Calculated properties

orthorhombic dimolybdenum carbide (Mo2C) in Pbcn, interstitial Cr diffusion, axes a < c < b by r2SCAN meta-GGA -> net atomic charge of Cr from Bader analysis, lowest-energy state 0.54 e, Cr magnetic moment in the lowest-energy configuration 0 Bohr magnetons, relaxation volume Ω_rel of the lowest-energy state 11.2 Å3, shortest Cr-C distance in the lowest-energy state 2.13 Å, shortest Cr-Mo distance in the lowest-energy state 2.16 Å